1. amorphous HfO2 (6.7 OH per nm²) after chemisorption of Ru(C6H6)(chd) as O-Ru(C6H6)(chd·H)* at O-H* sites, with no ligand released, reaction Ru(C6H6)(chd·H)* + H2 → RuH(C6H6)(chd·H)* + H* (with that H on an atom that held the fragment), in-plane cell area 1.19 nm², pressure of the gas 10 Pa: transition-state theory on rev-vdW-DF2//r²SCAN+rVV10 (remark: not checked against measurements; a barrierless path may exist; a lower path may exist; one patch of a glass that a learned potential made; the product can fall back, so it assumes a further step that takes 1 s; with estimated vibrations) log10 of the net turnover frequency in s⁻¹ at 150 °C, neglecting competing reactions -17.4, log10 of the net turnover frequency in s⁻¹ at 250 °C, neglecting competing reactions -16.0, log10 of the net turnover frequency in s⁻¹ at 350 °C, neglecting competing reactions -15.2, log10 of the net turnover frequency in s⁻¹ at 450 °C, neglecting competing reactions -14.6
2. wz-CoO(0001) with 5.7 bridging OH nm⁻², as a model of the native oxide on cobalt, reaction RuCpEt(CO)2 → Ru(C5H5)Et(CO)* + CO (RuCpEt(CO)2 = dicarbonyl(cyclopentadienyl)(ethyl)ruthenium), in-plane cell area 1.40 nm², pressure of the gas 10 Pa: transition-state theory on HSE06-D3(BJ)//r²SCAN+rVV10 (remark: r2SCAN+rVV10 missed its lab check on sticking probabilities; a higher saddle may lie on the way; other bonds change too; with estimated vibrations) log10 of the net turnover frequency in s⁻¹ at 150 °C, neglecting competing reactions -18.7, log10 of the net turnover frequency in s⁻¹ at 250 °C, neglecting competing reactions -15.5, log10 of the net turnover frequency in s⁻¹ at 350 °C, neglecting competing reactions -13.3, log10 of the net turnover frequency in s⁻¹ at 450 °C, neglecting competing reactions -11.7
3. Si0.5Ge0.5(100)-(2×1), with one H on each dimer atom, reaction Ge-H* + Ru(dmbd)(CO)3 → Ge-Ru(CO)3(dmbd·H)* (Ru(dmbd)(CO)3 = tricarbonyl(2,3-dimethylbutadiene)ruthenium), 1.22 nm² cell, gas at 10 Pa: transition-state theory on r²SCAN+rVV10 (remark: this method missed its lab check on sticking probabilities; one random arrangement of the alloy; the product can fall back, so it assumes a further step that takes 1 s; the saddle may be that of another motion) log10 of the net turnover frequency in s⁻¹ at 150 °C, neglecting competing reactions -11.9, log10 of the net turnover frequency in s⁻¹ at 250 °C, neglecting competing reactions -10.7, log10 of the net turnover frequency in s⁻¹ at 350 °C, neglecting competing reactions -11.1, log10 of the net turnover frequency in s⁻¹ at 450 °C, neglecting competing reactions -11.4
4. bare Ru(10-10), reaction [C6H6N]* + MoCl5 → Cl* + [C6H6N]MoCl4* at a full inhibitor layer of aniline (bound by aniline → C6H6N* + ½ H2; 3.3 per nm²), 0.92 nm² cell, gas at 10 Pa: transition-state theory on rev-vdW-DF2//r²SCAN+rVV10 (remark: not checked against measurements; each molecule is taken to wait as the bound ion; its electronic state is in doubt; r2SCAN+rVV10's magnetism here may be an artefact; the adsorbed precursor is ionized, so this holds only at about one per cell; the product can fall back, so it assumes a further step that takes 1 s; with estimated vibrations) log10 of the net turnover frequency in s⁻¹ at 250 °C, neglecting competing reactions -4.6, log10 of the net turnover frequency in s⁻¹ at 400 °C, neglecting competing reactions -5.4, log10 of the net turnover frequency in s⁻¹ at 550 °C, neglecting competing reactions -7.1
5. W (110), bare, reaction [C4H9S]* + TaCl5 → Cl* + [C4H9S]TaCl4 at a full inhibitor layer of butanethiol (bound by BuSH → C4H9S* + ½ H2; 6.1 per nm²), less one molecule per cell,, in-plane cell area 1.48 nm², pressure of the gas 10 Pa: transition-state theory on rev-vdW-DF2//r²SCAN+rVV10 (remark: not checked against measurements; from a constrained structure, not a true saddle; other bonds change too; the adsorbed precursor is ionized, so this holds only at about one per cell; the reference layer relaxed to a lower form; the top may be a constrained point on the way into the layer; with estimated vibrations) log10 of the net turnover frequency in s⁻¹ at 250 °C, neglecting competing reactions -5.4, log10 of the net turnover frequency in s⁻¹ at 400 °C, neglecting competing reactions -4.3, log10 of the net turnover frequency in s⁻¹ at 550 °C, neglecting competing reactions -3.6
6. amorphous Al2O3 with 7.2 OH/nm², reaction [C6H6N]* + GaCl3 → Cl* + [C6H6N]GaCl2 at a full inhibitor layer of aniline (bound by aniline + OH* → C6H6N* + H2O; 4.5 per nm²), in-plane cell area 1.11 nm², pressure of the gas 10 Pa: transition-state theory on rev-vdW-DF2//r²SCAN+rVV10 (remark: not checked against measurements; an unconfirmed saddle; one patch of a glass that a learned potential made; the slab has a lower form; with estimated vibrations) log10 of the net turnover frequency in s⁻¹ at 150 °C, neglecting competing reactions -17.9, log10 of the net turnover frequency in s⁻¹ at 250 °C, neglecting competing reactions -14.9, log10 of the net turnover frequency in s⁻¹ at 350 °C, neglecting competing reactions -12.9
7. dried a-SiO2 with strained, exposed Si sites and 1.4 free OH/nm², reaction [C2H6N]* + Ru(EtCp)2 → EtCp* + [C2H6N]Ru(EtCp) (Ru(EtCp)2 = bis(ethylcyclopentadienyl)ruthenium) at a full inhibitor layer of (dimethylamino)trimethylsilane (bound by SiMe3(NMe2) → SiC3H9* + C2H6N*; 0.7 per nm²), in-plane cell area 1.45 nm², pressure of the gas 10 Pa: transition-state theory on optB88-vdW//r²SCAN+rVV10 (remark: not checked against measurements; a higher saddle may lie on the way; from a constrained structure, not a true saddle; one patch of a glass that a learned potential made; the slab has a lower form; with estimated vibrations) log10 of the net turnover frequency in s⁻¹ at 150 °C, neglecting competing reactions -40.7, log10 of the net turnover frequency in s⁻¹ at 250 °C, neglecting competing reactions -32.9, log10 of the net turnover frequency in s⁻¹ at 350 °C, neglecting competing reactions -28.2
8. native oxide of tungsten, modeled as amorphous WO3 with 4.1 OH per nm², reaction O-H* + Mo(NMe2)4 → O-Mo(NMe2)3* + HNMe2 (Mo(NMe2)4 = tetrakis(dimethylamido)molybdenum), in-plane cell area 1.46 nm², pressure of the gas 10 Pa: transition-state theory on HSE06-D3(BJ)//r²SCAN+rVV10 (remark: r2SCAN+rVV10 missed its lab check on sticking probabilities; a lower path may exist; its electronic state is in doubt; one patch of a glass that a learned potential made) log10 of the net turnover frequency in s⁻¹ at 150 °C, neglecting competing reactions 4.2, log10 of the net turnover frequency in s⁻¹ at 250 °C, neglecting competing reactions 4.1, log10 of the net turnover frequency in s⁻¹ at 350 °C, neglecting competing reactions 4.1, log10 of the net turnover frequency in s⁻¹ at 450 °C, neglecting competing reactions 4.1
9. Cu (111), bare, reaction Ru(dmpd)2 → Ru(dmpd)* + dmpd* (Ru(dmpd)2 = bis(2,4-dimethylpentadienyl)ruthenium) at a full inhibitor layer of aniline (bound by aniline → C6H6N* + ½ H2; 5.4 per nm²), in-plane cell area 1.48 nm², pressure of the gas 10 Pa: transition-state theory on optB88-vdW//r²SCAN+rVV10 (remark: not checked against measurements; a surface atom is drawn up, over an unknown barrier; from a constrained structure, not a true saddle; the final products' energy is unknown; with estimated vibrations) log10 of the net turnover frequency in s⁻¹ at 150 °C, neglecting competing reactions -29.2, log10 of the net turnover frequency in s⁻¹ at 250 °C, neglecting competing reactions -23.8, log10 of the net turnover frequency in s⁻¹ at 350 °C, neglecting competing reactions -20.0
10. amorphous Si3N4 with 4.3 NH2 and 4.3 NH per nm², reaction [C8H17O3P]H* + Ru(EtCp)2 → [C8H17O3P]Ru(EtCp)* + EtCpH (Ru(EtCp)2 = bis(ethylcyclopentadienyl)ruthenium) at a full inhibitor layer of octylphosphonic acid (bound by OctPO3H2 + NH2* → PC8H18O3* + NH3; 4.3 per nm²), 1.16 nm² cell, gas at 10 Pa: transition-state theory on ωB97M-V//r²SCAN+rVV10 (remark: not checked against measurements; from a constrained structure, not a true saddle; its edge-sharing tetrahedra may be unusually reactive; one patch of a glass that a learned potential made; the final products' energy is unknown; the slab has a lower form; with estimated vibrations) log10 of the net turnover frequency in s⁻¹ at 150 °C, neglecting competing reactions -82.9, log10 of the net turnover frequency in s⁻¹ at 250 °C, neglecting competing reactions -67.4, log10 of the net turnover frequency in s⁻¹ at 350 °C, neglecting competing reactions -56.8
11. bare TiSi2(001) in the C54 phase, reaction Hf(NMe2)4 → C8H23HfN4* + H* (by C-H scission; Hf(NMe2)4 = tetrakis(dimethylamido)hafnium) at a full inhibitor layer of bis(dimethylamino)dimethylsilane (bound by SiMe2(NMe2)2 → SiC4H12N* + C2H6N*; 1.3 per nm²), in-plane cell area 1.57 nm², pressure of the gas 10 Pa: transition-state theory on optB88-vdW//r²SCAN+rVV10 (remark: not checked against measurements; a product has no bond to the surface, and might desorb; assumes that the H is carried off; the slab has a lower form; with estimated vibrations) log10 of the net turnover frequency in s⁻¹ at 150 °C, neglecting competing reactions -14.6, log10 of the net turnover frequency in s⁻¹ at 250 °C, neglecting competing reactions -13.2, log10 of the net turnover frequency in s⁻¹ at 350 °C, neglecting competing reactions -12.3
12. Mo (110), bare, reaction C5H15N2Si* → CH3* + C4H12N2Si* at a full inhibitor layer of tris(dimethylamino)(methyl)silane (bound by SiMe(NMe2)3 → SiC5H15N2* + C2H6N*; 1.3 per nm²), in-plane cell area 1.54 nm²: transition-state theory on rev-vdW-DF2//r²SCAN+rVV10 (remark: r2SCAN+rVV10 missed its lab check on layers' densities and losses; a higher saddle may lie on the way; faster ways of decomposing weren't searched; the product can fall back, so it assumes a further step that takes 1 s; the products may lie far above their lowest places; with estimated vibrations) log10 of the net turnover frequency in s⁻¹ at 150 °C, neglecting competing reactions -3.2, log10 of the net turnover frequency in s⁻¹ at 250 °C, neglecting competing reactions -2.7, log10 of the net turnover frequency in s⁻¹ at 350 °C, neglecting competing reactions -2.4, log10 of the net turnover frequency in s⁻¹ at 450 °C, neglecting competing reactions -2.2